First-principles data

crystal & space group & system & theory & lattice thermal conductivity along c at 300 K by the Boltzmann equation in r2SCAN+U [W/(m K)] \\
\hline
vanadyl arsenate & C2, monoclinic & temperature: 300 & r2SCAN+U & 7.19 \\
Mo$_2$O$_3$(PO$_4$)$_2$ & Fmm2, orthorhombic & temperature: 300 & r2SCAN+U & 1.07 \\
CaTiCl$_6$ & R-3, rhombohedral & temperature: 300, grain: 20 & r2SCAN+U+rVV10 & 1.82 \\
beryllium tungstate & I4$_1$/amd, tetragonal & temperature: 300, grain: 20 & r2SCAN+U & 20.16 \\